First-principles data

Ti2Ru3In (P4/mmm, no. 123) by DFT (PBEsol) => ΔH_f -0.52 eV/atom